Formula  Symmetry  Case  Functional  Remark  Result  observed
zinc-blende CdTe  F-43m  +2.25% shear strain between [001] and [110]  DFT (PBEsol)  doubtful  mean electronic relative permittivity 9.071; mean lattice thermal conductivity at 300 K 6.543 W/(m K); mean lattice thermal conductivity at 300 K with a single isotope of each element 6.697 W/(m K); long-wavelength refractive index (mean over directions) 3.012  unstrained CdTe (F-43m): refractive index = 2.74 (single crystal, average index); unstrained CdTe (zincblende, F-43m): electronic permittivity = 7.1 (300 K), thermal conductivity = 0.0628 W/(cm K) (approximate)
monoclinic MgHfF₆  C2/m  -  r2SCAN meta-GGA  doubtful: the cell's symmetry or starting geometry may have kept it from a lower structure  mean electronic relative permittivity 1.931  -
rhombohedral CsClI₆  R-3m  -  PBEsol+D3(BJ)  doubtful  mean electronic relative permittivity 5.122; long-wavelength refractive index (mean over directions) 2.263  -
orthorhombic Cs₂SiAsP  Ima2  -  EV93  -  mean electronic relative permittivity 5.292; long-wavelength refractive index (mean over directions) 2.300  -
SrZn2Cl6  C2/m  -  r2SCAN meta-GGA  -  mean electronic relative permittivity 2.699; long-wavelength refractive index (mean over directions) 1.643  -
orthorhombic KAuSeS  Pmc2₁  -  PBEsol+D3(BJ)  doubtful  mean electronic relative permittivity 7.287; long-wavelength refractive index (mean over directions) 2.700  -
rhombohedral Na₄ZnAs₂  R-3m  -  AK13  -  mean electronic relative permittivity 4.139; long-wavelength refractive index (mean over directions) 2.034  -
orthorhombic SrCdO₂  Pnma  -  r²SCAN+D4  doubtful  mean electronic relative permittivity 4.485; long-wavelength refractive index (mean over directions) 2.118  -